Computed values

gaseous MnOCl, name: chlorooxomanganese
functional: G0W0@ωB97X-D3(BJ)//ωB97X-D3(BJ)
remark: not checked against measurements; spin-contaminated
binding energy of occupied level 1 counted down from the HOMO, degenerate levels counted once: 10.7 eV
binding energy of occupied level 2 counted down from the HOMO, degenerate levels counted once: 11.2 eV
binding energy of occupied level 3 counted down from the HOMO, degenerate levels counted once: 11.5 eV
binding energy of occupied level 4 counted down from the HOMO, degenerate levels counted once: 11.8 eV
binding energy of occupied level 5 counted down from the HOMO, degenerate levels counted once: 12.0 eV
binding energy of occupied level 6 counted down from the HOMO, degenerate levels counted once: 12.4 eV

beta-Ga$_2$O$_3$, Ga-site Na, 6-coordinate Ga site, mean Ga–O bond length 2.00 Å, spin-only moments 0 μB (charge 0) and 1 μB (charge -1)
functional: HISS
remark: a lower electronic state was found; one vibration describes it poorly; from an extrapolated curve; such values missed their lab check
Huang-Rhys parameter for charge state -1, from the relaxed geometry of charge state 0: 130

h-BN [P63/mmc], C on N's site next to a vacancy of N, at the measured lattice, charge +1, spin 1/2, about Cs symmetry, nucleus: C with 3 B at 1.51 to 1.54 Å, part of the defect and with the most spin
functional: DD-PBE0 on HSE06 geometries
¹³C Fermi contact term a: 33.4 MHz
axial component b of the carbon-13 hyperfine tensor (A∥ = a + 2b): 54.1 MHz
spin-up minus spin-down electron count in the atom's Voronoi cell: 0.602 electrons

alpha-quartz SiO2 [P3221], P on Si's site next to S on O's site, charge 0, spin 1/2, about C1 symmetry, nucleus: S with 1 Si at 2.06 Å and 1 P at 2.23 Å, part of the defect, 2.23 Å from the atom with the most spin
functional: r2SCAN on HSE06 geometries
remark: this charge is never the stable one
e²Qq/h of ³³S: 23.3 MHz
spin-up minus spin-down electron count in the atom's Voronoi cell: 0.339 electrons

diamond(100)(2×1) with a single H on every dimer atom, etch step (*C)2(*CH)CH + HF(g) → (*C)2(*CH)CF + H2(g) (HF replacing H), in-plane cell area of 1.01 nm²
functional: rev-vdW-DF2//r2SCAN+rVV10
remark: not checked against measurements
energy of adsorption before reaction (negative = favourable): -0.12 eV
overall reaction energy (isolated reactants to isolated products): 0.62 eV
ΔE (separated reactants → adsorbed products): 0.56 eV
desorption energy of the gas-phase product: 0.05 eV

Ni$_2$Si [Pnma], germanium impurity atoms dissolved, chemical potentials bounded by the elemental phases or spontaneous vacancy formation, competing compounds not considered
functional: optB86b-vdW on r2SCAN geometries
remark: the same calculation in r2SCAN missed its lab check
equilibrium activation energy for diffusion by the Ni vacancy mechanism, relative to its most stable site (Ni-rich limit): 5.33 eV
activation energy for Ni-vacancy-mediated diffusion at equilibrium under Si-rich conditions, referenced to the most stable site: 2.11 eV

BP (F-43m) with 3.12% of the P atoms replaced by Ge (1.3×10²¹ cm⁻³), periodic dopants in charge state q = 0, undoped lattice parameters from r2SCAN, w/o SOC
functional: r²SCAN
remark: the same calculation in HSE06 missed its lab check
hole effective mass from the plasma frequency: 0.430 m0
unscreened plasma energy ħω_p: 2.07 eV

amorphous InGaZnO4 with 6.9 OH per nm², C atom (in C12H33HfN4; bonded to 3 H and N; one of 4 alike) of reacted Hf(NEtMe)4 (turned into C12H33HfN4 (with H from the slab, on Ga and O)), coverage 0.43 per nm²
functional: r2SCAN ΔSCF on r2SCAN+rVV10 geometries
remark: not checked against measurements; one small patch, and a learned potential made the glass; the surface is metastable, as it has a lower form; other products may be lower
C 1s binding-energy shift relative to gas-phase Hf(NEtMe)4 (C bonded to 3 H and N), averaged over 4 atoms of this kind: -0.72 eV
ground-state (initial-state) contribution to the C 1s binding-energy shift relative to C bonded to 3 H and N in gaseous Hf(NEtMe)4, averaged over 4 such atoms: 0.12 eV
C 1s CLS final-state contribution (ref. C bonded to 3 H and N, gaseous Hf(NEtMe)4, mean over 4 such atoms): -0.84 eV

monoclinic β polymorph of Ga$_2$O$_3$ (C2/m) with Ga-site Te doping (site fraction 4.17%, dopant density 1.6×10²¹/cm³), neutral dopant in a periodic supercell, site coordinated by 6 O, undoped r2SCAN lattice parameters, C$_s$ site symmetry, without SOC
functional: r²SCAN
remark: not checked against measurements; another form is close in energy, and other methods may prefer it
computed average energy of the spin-majority Te p gap state, referenced to the valence-band maximum: 3.22 eV
computed minimum energy of the majority-spin Te p impurity band in the band gap, measured from the valence-band edge: 3.07 eV
computed top of the majority-spin Te p level in the gap above the valence band edge: 3.32 eV
degree of filling of the majority-spin tellurium p level in the forbidden gap: 100 %
Te projection of the majority-spin Te p-like in-gap band: 52 %

reaction Rh(acac)(cod)* → Rh(cyclo[CH2CH2CHCHCH2CHCHCH])(acac)* + H* on Rh(211) precovered with 5.6 Al per nm², 1.78 nm² cell, acac: acetylacetonate, cod: 1,5-cyclooctadiene
functional: optB88-vdW//rev-vdW-DF2
remark: the same calculation in rev-vdW-DF2 missed its lab check on clean surfaces' barriers
transition-state energy referenced to the vapor-phase reactant: -1.89 eV

Si(111)-(2×2) with adatoms and rest atoms and 7.8 HCl nm⁻² adsorbed on the initially clean surface, cell area 1.53 nm²
functional: r2SCAN+rVV10
remark: a rebuilt layer, which a real surface needn't reach; from a provisional projection
arithmetic mean of the H-Si ICOHP over added H atoms bonded to 1 Si: -6.08 eV
mean H-Si bond order (ICOBI) for added H bonded to 1 Si: 0.92

rutile TiO$_2$ [P4$_2$/mnm], Ti-site Fe, total magnetic moment 4 μB for q = +2 and 3 μB for q = +1
functional: HSE
remark: one charge is never the lowest (negative U); the spin is unsure; depends on the cell's size; such barriers missed their lab check, and real ones can be far lower
classical thermal barrier for electron capture from the 1D configuration-coordinate model, starting charge state +2: 1.17 eV

Hf-O bond cleavage in the Hf(OH)$_3$-OTi(OH)$_3$ cluster model of doped or mixed HfO$_2$ by HCl in aqueous solution, 3 more waters included explicitly, 1 mol dm⁻³ etchant with its components already associated, metal first takes up the new ligand
functional: PBE0-D3(BJ)/SMD//B3LYP-D4
remark: this method missed its lab check; the metal has fewer neighbors than in many solids, so may react far more easily than its film; the metal may hold too few waters; ωB97M-V's barriers on metals are below measured ones; forms with a further bridge, which can be much lower, were left out
base-10 logarithm of the per-bond Eyring rate in s⁻¹ at 25 °C and a pre-associated etchant concentration of 1 mol L⁻¹: -0.2

amorphous In-Ga-Zn oxide (In:Ga:Zn = 1:1:2), O atom (bonded to 2 In and 2 Zn; 3.96 Å from the defect) at an O vacancy with one H 2.1 Å away (charge -1; as H on metal; the missing O was bonded to 2 Ga and 1 Zn; the metals nearest to the vacant site are Ga at 1.4 Å, Ga at 1.4 Å, Zn at 2.1 Å, In at 3.1 Å and Zn at 3.1 Å)
functional: LAK on r2SCAN geometries
remark: such values missed their lab check; a learned potential made the glass; metals trap two of the electrons, and in HSE06 such forms are almost never as stable as charge +1
C_Q(¹⁷O): -1.91 MHz

amorphous In-Ga-Zn-O (In:Ga:Zn = 2:1:2), In atom (bonded to 5 O at 2.03 to 2.46 Å), undefected host, quenched structure no. 6
functional: LAK on r2SCAN geometries
remark: such values missed their lab check, which had only other elements; a learned potential made the glass
¹¹⁵In NQCC (C_Q): -309 MHz

zinc-blende GaAs [F-43m], As-site S complexed with H at an interstitial site, charge 0, C3v symmetry, local vibrational mode: the 3rd highest of 4, 2-fold degenerate
functional: r²SCAN
remark: may lie within the host's longitudinal optical band
fractional contribution of the defect's sulfur atom to the kinetic energy of the mode: 0.46
kinetic energy fraction of the mode localized on a Ga neighbor at 1.61 Å from the defect H: 0.09
fraction of the mode's kinetic energy on a nearby As atom (largest contribution among 3 such atoms): 0.05
squared amplitude of the normalised mass-weighted eigenvector on a nearby As atom (2nd largest value among 3 such atoms): 0.05
fraction of the mode's kinetic energy on a nearby As atom (3rd largest contribution among 3 such atoms): 0.04
kinetic energy fraction of the mode localised on the largest contributor of the 3 Ga neighbours at 2.39 Å from the defect S: 0.04